Simulation summary

Calculations on monoclinic NaK2H3Cl6 (C2/m) with PET-OMAD-S (machine-learned potential) yield a bulk modulus of 13 GPa. With MACE-MPA-0 (machine-learned potential), we obtain for tetragonal ScLa2Mg5 (I4/mmm) a bulk modulus of 36 GPa. With SOGGA, we obtain for trigonal Pb2SrTe3 (P-3m1) a bulk modulus of 43 GPa. Calculations on tetragonal GaRuMg (I4mm) with PBEsol yield a bulk modulus of 95 GPa. Calculations on tetragonal IrCaP (I4_1md) with PBEsol yield a bulk modulus of 124 GPa. Calculations on monoclinic CuCoPtTi (P2_1/m) with EAM (force field) yield a bulk modulus of 159 GPa. With LDA, we obtain for rhombohedral Pt3PdSe8 (R-3) (remark: doubtful: differences from other cells or methods may come from unequal k-meshes, smearings or other settings) a bulk modulus of 132 GPa. Calculations on monoclinic Au2RhIr3La4 (Cm) with MACE-MPA-0 (machine-learned potential) yield a bulk modulus of 88 GPa. Calculations on orthorhombic SnAuSb (Pbca) with PET-OMAD-S (machine-learned potential) yield a bulk modulus of 77 GPa. With PBEsol, we obtain for trigonal PbNaCsF6 (P312) a bulk modulus of 19 GPa. Calculations on tetragonal Zn3LiRu2Zr6 (I4mm) with PBEsol yield a bulk modulus of 125 GPa. Calculations on tetragonal SnIr2SrSb (P4/nmm) with HSE06 yield a bulk modulus of 125 GPa. Calculations on rhombohedral Au4Li3NaBr8 (R-3m) with PET-OMat-S (machine-learned potential) yield a bulk modulus of 15 GPa. Calculations on tetragonal Ga4Ni6WMo (I4/mmm) with MACE-MPA-0 (machine-learned potential) yield a bulk modulus of 192 GPa. With PET-MAD-S 1.6 (machine-learned potential), we obtain for monoclinic Zn2SnCs2Te4 (C2/m) a bulk modulus of 21 GPa. With MACE-MPA-0 (machine-learned potential), we obtain for orthorhombic Ni5Ge (Cmme) a bulk modulus of 194 GPa. Calculations on tetragonal CrVTa8C8 (P4/m) with PET-OMat-S (machine-learned potential) yield a bulk modulus of 248 GPa. With PET-OMat-S (machine-learned potential), we obtain for cubic Mg4Se3S (P-43m) a bulk modulus of 47 GPa. With MACE-MPA-0 (machine-learned potential), we obtain for orthorhombic PdTa2 (Fmmm) a bulk modulus of 192 GPa. Calculations on CsKO (C2/m) with PBEsol yield a bulk modulus of 5 GPa. Calculations on orthorhombic CrMo3C4 (Imm2) with MACE-MPA-0 (machine-learned potential) yield a bulk modulus of 339 GPa. Calculations on monoclinic BiTl5Te4 (C2/m) with PET-MAD-S 1.6 (machine-learned potential) yield a bulk modulus of 21 GPa. With PET-OMat-S (machine-learned potential), we obtain for trigonal La3GeS2 (P-3m1) a bulk modulus of 66 GPa. With PET-MAD-S 1.6 (machine-learned potential), we obtain for trigonal MoNbN2 (P-31m) a bulk modulus of 295 GPa.